Q: What does HSE06 ΔSCF on r2SCAN geometries give for a nearest-neighbor Be_B–V_N pair in cubic boron nitride (charge +2, atom: B with 3 N at 1.46 to 1.47 Å, 1.9 Å from the defect) (remark: such values missed their lab check, which had only other elements)?
A: The EB(B 1s) − EB(B 1s, perfect crystal) is 2.05 eV.